Simulation summary

formula & space group & functional & remark & ΔE$_{f}$ [eV atom⁻¹] \\
\hline
Zr2Ag2GaAl & P-6m2 & LDA & doubtful: it includes the strain energy of another functional's geometry & -0.33 \\